Computed values

Task: estimate the CAM-B3LYP result for the point defect Mo(Hg) in cinnabar HgTe (1 of 12 replaced) (remark: doubtful).
Answer: total spin moment per cell 2 Bohr magnetons